DFT results

Crystal, System, Theory, Surface preparation energy (distortion to the adsorption geometry) [eV], E_def(adsorbate) [eV], Interaction energy of the deformed adsorbate and surface [eV], Nonlocal dispersion contribution to the adsorption energy [eV]
SiMe3(NHSiMe3) adsorbed on α-cristobalite SiO2(101) with 4.9 single silanols per nm², molecularly adsorbed at 0.61 per nm², r2SCAN+rVV10, 0.16, 0.09, -1.15, -0.46
"RuCp2 adsorbed on Si(111), with one CH3 on each top Si atom", molecularly adsorbed at 0.87 per nm², r2SCAN+rVV10, 0.00, 0.00, -0.39, -0.31